Crystal; Space group; Functional; Remark; Result
Sr4IrZn3; Pmm2, No. 25; r2SCAN meta-GGA; -; "Sr 4d partial density of states at the Fermi level per eV per Sr atom 0.67; Ir 5d partial density of states at the Fermi level per eV per Ir atom 0.36; Zn 3d partial density of states at the Fermi level per eV per Zn atom 0.008"
Ca3IrCu; Pmmn; r2SCAN meta-GGA; metallic, and in good metals electrons carry most of the heat; "Pugh's ductility index (B/G) 2.05; speed of sound (longitudinal) 3.53 km s⁻¹; transverse speed of sound 1.92 km s⁻¹; average speed of sound 2.14 km s⁻¹; TD 218 K; amorphous limit of the lattice thermal conductivity 0.48 W/mK"
Ca2TaN3; Cmc21, No. 36; r2SCAN meta-GGA; -; "modulus of rigidity 40.7 GPa; modulus of elasticity 107 GPa; ν 0.31; calculated density 5.18 g/cc; modulus of hydrostatic compression 86.2 GPa; universal anisotropy index A^U 2.1"
ScSnH; P-6m2, No. 187; r2SCAN meta-GGA; -; product of resistivity and electron mean free path along the least favourable axis 65.7 ×10⁻¹⁶ Ω m²
NaLiZrSe3; P21/m; r2SCAN+SOC; -; "spin-splitting energy ΔE (VB) 0.00 meV; α (VB spin splitting) 0.00 eV Å; CB spin splitting 0.00 meV; coefficient α of the linear-in-k spin splitting in the conduction band 0.00 eV Å"
RbBeInI4; P21/m, No. 11; r2SCAN+rVV10; -; "hull distance 6 meV per atom; crystal binding energy relative to isolated atoms 2.81 eV atom⁻¹; calculated density 4.50 g/cc; formation energy per atom including spin-orbit coupling -0.912 eV atom⁻¹"
C18H20N2Se2; P-1, No. 2; r2SCAN+rVV10; -; "Se 4p PDOS per atom integrated over occupied states 3.8; band center ε_4p − E_VBM of occupied Se states -2.60 eV"
YAgIn5; P4/mmm, No. 123; r2SCAN meta-GGA; -; "elastic stiffness constant C11 91.1 GPa; elastic stiffness constant C12 30.2 GPa; elastic stiffness constant C13 50.7 GPa; elastic stiffness constant C33 86.6 GPa; elastic stiffness constant C44 16.0 GPa; elastic stiffness constant C66 18.3 GPa"